Simulation summary

HfC [Fm$\bar{3}$m], tin diffusion by exchange with a vacancy, C sublattice, paired with V_C, rich limits at the elemental references or the onset of spontaneous vacancy formation, other compounds not considered; PBEsol on r²SCAN geometries (remark: the same calculation in r2SCAN missed its lab check; diffusion in real samples may be far faster); activation energy of diffusion with equilibrium vacancies (Hf-rich): 3.29 eV; activation energy of diffusion with equilibrium vacancies (C-rich): 4.50 eV
aqueous ScCl$_{2}$(H$_{2}$O)-NHSc(OH)$_{2}$(H$_{2}$O) + F⁻ reaction (Sc–N cleavage, ScN cluster model), pathway with the entering group first bound to the metal, at 1 M etchant with 3 more explicit waters; ωB97M-V/SMD//B3LYP-D4 (remark: this method missed its lab check; the metal has fewer neighbors than in many solids, so may react far more easily than its film; the metal may hold too few waters; ωB97M-V's barriers on metals are below measured ones; forms with a further bridge, which can be much lower, were left out); Gibbs energy barrier at 25 °C (largest rise from the reactants or any minimum reached first): 63.3 kJ/mol; log10 of the Eyring rate per bond in s⁻¹ (25 °C, 1 mol/L of etchant): 1.7
first transition state encountered when HF and H$_{3}$O⁺ jointly cleave the Si-Ge bond of Si(OH)$_{3}$-GeH$_{3}$ (a cluster representing SiGe) in aqueous solution, 3 further explicit waters, etchant at 1 mol/L, its parts already together, associative path; at this point: Si-F forms and 2 H transfers; B3LYP-D4/C-PCM; Si-Ge distance (bond to the leaving group): 2.379 Å; magnitude of the imaginary frequency: 172 cm-1; Si-F distance (forming bond): 2.189 Å; angle between the forming bond and the bond to the leaving group: 80 degrees
galena (PbS) [Fm$\bar{3}$m], lithium substituting for lead (Li$_{\mathrm{Pb}}$), μ$_{i}$ = μ$_{i}$(pure element) for every species; HSE06 (remark: not checked against measurements); formation energy with Fermi level in mid gap: -1.15 eV; most stable charge with Fermi level in mid gap: -1 e; formation energy with Fermi level at valence band top (charge -1): -0.75 eV
InGaZnO4 [P2/m], W on In's site next to Zn on Ga's site, with its cations ordered, on the In site with 6 O neighbours at a mean 2.19 Å, net spin 1 μB at charge +1 and 2 μB at charge 0, in a metastable form at charge +1; r2SCAN (remark: one charge would lose its carrier to a band); mass-weighted displacement ΔQ between the charge states (+1/0): 1.69 amu^½ Å; largest displacement of an atom between the charge states (+1/0): 0.11 Å
amorphous In-Ga-O with In:Ga = 1:2, O atom (bonded to 2 In and 2 Ga; to 2 In and 1 Ga without the defect; 3.80 Å from the defect) at an O vacancy holding two H (charge +2; as one H on metal and a hydroxyl; the missing O was bonded to 3 Ga; nearest metals Ga at 1.8 Å, Ga at 2.3 Å, Ga at 2.7 Å, Ga at 3.0 Å and Ga at 3.0 Å); r2SCAN (remark: not checked against measurements; a learned potential made the glass; without the cell's charged background, about 0.2 eV higher per unit of positive charge; with the core hole its sign may differ); initial-state O 1s binding-energy shift (relative to its element's mean in the defect-free film): 0.08 eV; initial-state O 1s binding-energy shift (relative to the same atom without the defect): 0.39 eV
solid Zr(C7H15N2O)4 (C7H15N2O has SMILES CCN(C)C([O-])=NC(C)C), hypothetical P21/c molecular crystal with 4 formula units in the primitive cell, packing taken from the Hf analog; rev-vdW-DF2 (remark: this method missed its lab check on differences between like compounds; this functional's sublimation energies depend on the pseudopotentials); static sublimation energy (no vibrations): 181.6 kJ/mol; sublimation enthalpy at 298 K (estimated as the static energy minus 2RT): 176.7 kJ/mol; energy to separate the crystal into unrelaxed molecules: 196.3 kJ/mol; energy change of a free molecule on relaxing from its shape in the crystal: -14.6 kJ/mol
HfZrO4 [Pc], F on O's site next to Ti on Hf's site, an ordered alloy, in its lowest form at each charge; HSE06 (remark: the supercell may bias an open shell's anisotropy; not checked against measurements); lowest principal value of the elastic dipole (positive if it expands the crystal) (charge -1, Fermi level at the valence band top): 0.0 eV; middle principal value of the elastic dipole (positive if it expands the crystal) (charge -1, Fermi level at the valence band top): 3.4 eV; highest principal value of the elastic dipole (positive if it expands the crystal) (charge -1, Fermi level at the valence band top): 7.3 eV
RuAl [Pm-3m], Ir on Al's site; r2SCAN; Bader charge of Ir: -0.48 e; magnetic moment of Ir: 0.98 μB; relaxation volume: 2.8 Å³; shortest Ir-Ru distance: 2.59 Å; shortest Ir-Al distance: 3.00 Å
AlN(10$\bar{1}$0) surface with each top-layer Al capped by one NH$_{2}$ and each top-layer N by one H, band of the torsion of NH2 bonded to Al (mixed with the wag of NH2 bonded to Al; rock of NH2 bonded to Al; one mode per cell) at the reacting site before the step N-H* + HfCl4 → N-HfCl3* + HCl, 0.9 nm² per periodic cell; HSE06-D3(BJ) (remark: less sure, as it couples to atoms that were held); harmonic wavenumber: 628 cm-1
GeH$_{4}$ on rutile-phase SnO$_{2}$(110) bearing 4.7 singly coordinated OH and 4.7 bridging OH per nm², coverage 0.78 × 10¹⁴ cm⁻², molecular state; rev-vdW-DF2//r²SCAN+rVV10 (remark: not checked against measurements; depends on the slab's thickness); adsorption energy (negative if bound): -0.20 eV
Ir(CO)$_{3}$* on CH$_{3}$C-precovered Ir(111), 6.2 CH$_{3}$C nm⁻², slab cell with a surface area of 1.61 nm²; rev-vdW-DF2; shortest bond from adsorbate Ir to surface Ir: 2.53 Å; shortest bond from adsorbate C to surface Ir: 1.96 Å; longest Ir-C bond length within the adsorbate: 2.11 Å; longest C-O bond length within the adsorbate: 1.20 Å
a-Zn$_{2}$SiO$_{4}$, reaction Zn-O + H2 → Zn-H + H-O of one molecule with one Zn-O bond, a 2.01-Å bond chosen so that the product is low in energy, with 5 O on the attacked Zn and 1 Si plus 2 Zn on the leaving O at 95° and 140° to the bond; transition-state theory on r²SCAN+rVV10 (remark: not checked against measurements; a learned potential made the glass; other bonds change too; the search is unsure in glasses with a metal; reducing the cations instead may be far more favourable; no tunnelling or back reaction); log10 of the rate constant in s⁻¹ (once the molecule is beside the bond, 400 °C): 3.3; log10 of the rate per bond in s⁻¹ (in equilibrium with the gas at 1 bar, 400 °C): -1.6; log10 of the rate constant in s⁻¹ (once the molecule is beside the bond, 900 °C): 6.7; log10 of the rate per bond in s⁻¹ (in equilibrium with the gas at 1 bar, 900 °C): 1.9
antipolar orthorhombic (Pbca) HfO$_{2}$ with La on 12.5% of the cation sites and compensating vacancies on 3.12% of the O sites, the dopants filling adjacent cation planes in turn normal to the polar phase's c axis, unstrained Hf$_{28}$La$_{4}$O$_{62}$ supercell; r2SCAN (remark: not checked against measurements); shortest edge of the pseudocubic cell: 5.095 Å; middle edge of the pseudocubic cell: 5.163 Å; longest edge of the pseudocubic cell: 5.257 Å
PbZrO3 [Pbam], Hf on Pb's site, on the 4g site with 4 O neighbours at a mean 2.50 Å; r²SCAN with HSE06 band edges (remark: not converged with the cell's size; spin-orbit coupling matters here, and is left out; less sure for a partly filled d or f shell; the host's gap is unsure); transition level above valence band (0/-1): 3.43 eV; transition level below conduction band (0/-1): 0.43 eV
bare (0001)-oriented Co, band of the C-C stretch of CH bonded to two C (the 2nd highest in wavenumber of 4 such; one mode per cell) at the reacting site after the step aniline → NHPh* + H* (aniline dissociates at a bond to H), 0.8 nm² per periodic cell; r²SCAN+rVV10 (remark: the product may have lower forms); mean length of the stretching bonds: 1.436 Å; Cartesian force constant between the bond's two atoms (along the bond): 25.1 eV/Å²; share of the named motion in the band: 69 %
tetragonal GeO$_{2}$, pair made of an oxygen monovacancy and gallium substituting for germanium (V$_{\mathrm{O}}$–Ga$_{\mathrm{Ge}}$), charge 0, spin 1/2, about Cs symmetry, nucleus: O with 3 Ge at 1.85 to 1.94 Å, 3.32 Å from the atom with the most spin, mean of 2 alike; PBEsol on HSE06 geometries (remark: this charge is never the stable one); isotropic ¹⁷O hyperfine coupling a: -20.3 MHz; axial ¹⁷O hyperfine coupling b (A∥ = a + 2b): -2.85 MHz; quadrupole coupling eQVzz/h of ¹⁷O: 7.29 MHz; net spin on the atom (in its Voronoi cell): 0.025 electrons
bare Si$_{0.5}$Ge$_{0.5}$(100) in the p(2×2) buckled-dimer reconstruction, C atom (bonded to H, 2 C and Ru; one of 5 alike) of intact adsorbed Ru(EtCp)2, adsorption density 0.82 nm⁻²; r²SCAN ΔSCF on r²SCAN+rVV10 geometries (remark: not checked against measurements; one random arrangement of the alloy; partly dissociated, with a bond stretched by over 18%); core-level C 1s binding-energy shift (relative to C bonded to H, 2 C and Ru in gaseous Ru(EtCp)2, a mean over 5 such atoms): 0.07 eV; initial-state part of the C 1s shift (relative to C bonded to H, 2 C and Ru in gaseous Ru(EtCp)2, a mean over 5 such atoms): 1.78 eV; final-state (screening) part of the C 1s shift (relative to C bonded to H, 2 C and Ru in gaseous Ru(EtCp)2, a mean over 5 such atoms): -1.71 eV
baddeleyite (ZrO$_{2}$), pair made of hafnium substituting for zirconium and carbon substituting for oxygen (Hf$_{\mathrm{Zr}}$–C$_{\mathrm{O}}$), charge +3, spin 1/2, on the O site with 3 Zr at a mean 2.09 Å, about C1 symmetry, nucleus: Zr with 7 O at 2.09 to 2.23 Å, 2.92 Å from the atom with the most spin; PBEsol on HSE06 geometries (remark: the isotropic part is numerically unsure by about 3 MHz; the isotropic part lacks core polarization); isotropic ⁹¹Zr hyperfine coupling a: -8.37 MHz
C on Si's site near the interface of nitrided SiO2 on the polar faces of 4H-SiC, 0.9 Å into the amorphous SiO2 from interface 2, the C face, (000-1), of 4H-SiC against nitrided SiO2, at a site bonded to 1 C + 3 O, Fermi level at the VBM of 4H-SiC, against graphite and Si; HISS (remark: one site in one model; its depth differs with its charge; not checked against measurements); formation energy (charge +1): 5.38 eV; formation energy (charge -1): 9.99 eV
Al$_{8}$SbAs$_{7}$ [F$\bar{4}$3m], magnesium substituting for aluminum (Mg$_{\mathrm{Al}}$), ordered alloy, 16e Wyckoff site, As3Sb1 coordination, average bond length 2.49 Å, defect-favouring growth limit, μ_Mg = -0.86 eV and μ_Al = -0.54 eV referenced to the pure elements; r²SCAN with HSE06 band edges (remark: not checked against measurements); formation energy with Fermi level at valence band top (charge 0): 1.21 eV; formation energy with Fermi level at valence band top (charge -1): 1.68 eV; formation energy with Fermi level in mid gap: 0.85 eV
W [Pm$\bar{3}$n], yttrium diffusion by exchange with a vacancy, substitutional on the W site, paired with V_W; r2SCAN (remark: not checked against measurements); migration barrier (along [010]): 4.27 eV; upper bound on the migration barrier (in all three dimensions): 5.01 eV; top of the highest hop in which the guest moves (above the lowest guest-vacancy pair): 4.24 eV; solute-vacancy binding energy (positive if they attract): 2.10 eV
Si, pair made of a substitutional tellurium impurity and a substitutional platinum impurity (Te$_{\mathrm{Si}}$–Pt$_{\mathrm{Si}}$), charge +1, spin 1/2, about Cs symmetry, nucleus: Si with 4 Si at 2.35 to 2.37 Å, 5.97 Å from the atom with the most spin, mean of 2 alike; DD-PBE0 on HSE06 geometries (remark: the isotropic part lacks core polarization); isotropic ²⁹Si hyperfine coupling a: -17.8 MHz; axial ²⁹Si hyperfine coupling b (A∥ = a + 2b): -2.71 MHz
amorphous In-Ga-O with In:Ga = 2:1, In atom (bonded to 6 O; 2.58 Å from the defect) at interstitial H (charge -1; as a hydroxyl; nearest metals Ga at 2.4 Å, In at 2.5 Å, In at 2.6 Å, In at 2.6 Å and In at 2.9 Å); r2SCAN (remark: not checked against measurements; a learned potential made the glass; it may ionize in a larger cell; metals trap two of the electrons, and in HSE06 such forms are almost never as stable as charge +1; without the cell's charged background, about 0.2 eV higher per unit of positive charge; with the core hole its sign may differ); initial-state In 1s binding-energy shift (relative to its element's mean in the defect-free film): 0.28 eV; initial-state In 1s binding-energy shift (relative to the same atom without the defect): 0.15 eV
first transition state in the aqueous cleavage of the Si-O bond of Si(CH3)(OH)2-OH (a cluster model of a low-k organosilicate) by water, 3 further explicit waters, in pure water, associative path; at this point: Si-O forms and 2 H transfers; ωB97M-V/SMD//B3LYP-D4; Si-O Wiberg bond order (bond to the leaving group): 0.63; intrinsic atomic orbital charge on the central Si: 1.77 e; intrinsic atomic orbital charge on the leaving O: -0.88 e; Si-O Wiberg bond order (forming bond): 0.47
α-cristobalite SiO2(101) with 4.9 single silanols per nm², C atom (bonded to 3 H and C; one of 10 alike) of intact adsorbed Sr(C5Me5)2, coverage 0.61 per nm²; r²SCAN ΔSCF on r²SCAN+rVV10 geometries (remark: not checked against measurements; at best metastable, as a reacted form is lower); core-level C 1s binding-energy shift (relative to C bonded to 3 H and C in gaseous Sr(C5Me5)2): -1.02 eV; initial-state part of the C 1s shift (relative to C bonded to 3 H and C in gaseous Sr(C5Me5)2): -0.20 eV; final-state (screening) part of the C 1s shift (relative to C bonded to 3 H and C in gaseous Sr(C5Me5)2): -0.82 eV
sapphire (Al$_{2}$O$_{3}$), pair made of an oxygen monovacancy and carbon substituting for aluminum (V$_{\mathrm{O}}$–C$_{\mathrm{Al}}$), total magnetization (μB): 0 for q = +1, 1 for q = 0, metastable minimum for q = +1; DD-r²SCAN (remark: it has rearranged away from the named sites; one charge is never the lowest (negative U)); transition level above valence band (+1/0): 4.92 eV; transition level below conduction band (+1/0): 5.23 eV
amorphous oxide with a metal composition of In:Ga:Zn = 3:2:1, Ga atom (bonded to 4 O; 3.92 Å from the defect) at interstitial H (charge -1; as a hydroxyl; nearest metals Ga at 2.5 Å, In at 2.7 Å, In at 2.9 Å, In at 2.9 Å and In at 3.0 Å); LAK on r²SCAN geometries (remark: such values missed their lab check; a learned potential made the glass; it may ionize in a larger cell; metals trap two of the electrons, and in HSE06 such forms are almost never as stable as charge +1; includes a lasting rearrangement of the glass); quadrupole coupling C_Q of ⁷¹Ga: -19.6 MHz
CH$_{3}$CCH$_{2}$ on Hf/N-terminated HfN(100); optB88-vdW//rev-vdW-DF2 (remark: the same calculation in rev-vdW-DF2 missed its lab check); formation energy (against CH4(g) and H2(g)): 2.27 eV
aqueous cleavage of the Si-O bond of Si(SiH3)3-OH (a cluster model of silicon) by water (helped by H3PO4), extra explicit H2O: 3, etchant: 1 mol/L, pathway: direct, no adduct; B3LYP-D4/C-PCM (remark: this method missed its lab check); Gibbs energy rise at 25 °C (between the two points that set ωB97M-V's barrier): 74.7 kJ/mol
amorphous Ga$_{2}$O$_{3}$, O atom (neighbours Ga at 1.79 Å (which has 4 O), Ga at 1.88 Å (5 O), Ga at 1.99 Å (5 O); 1.44 Å from the defect) at an O vacancy (charge +2; the missing O was bonded to 3 Ga; nearest metals Ga at 1.6 Å, Ga at 2.1 Å, Ga at 2.2 Å, Ga at 3.1 Å and Ga at 3.3 Å), broadened by 1 eV, energy scale aligned to the experimental peak of ZnO; r²SCAN with half a core hole (remark: not checked against measurements; a learned potential made the glass; includes a lasting rearrangement of the glass); peak cross-section of the O K-edge absorption (1st of 4 peaks): 1.48 Mb; peak cross-section of the O K-edge absorption (2nd of 4 peaks): 0.98 Mb; peak cross-section of the O K-edge absorption (3rd of 4 peaks): 0.77 Mb; peak cross-section of the O K-edge absorption (4th of 4 peaks): 0.53 Mb
Mg-Hf co-doped wurtzite AlN with 8.33% Mg and 8.33% Hf on the cation sites, (0001) epitaxial film, biaxial strain of +3%, alloy modelled by one Al$_{40}$Mg$_{4}$Hf$_{4}$N$_{48}$ SQS, spatially uniform P reversal passing through hexagonal BN-like layers; LDA (remark: the same calculation in r2SCAN+rVV10 missed its lab check; real films switch at far lower fields); intrinsic coercive field from the path's steepest slope (forward): 12.9 MV/cm; intrinsic coercive field from the path's steepest slope (backward): 12.8 MV/cm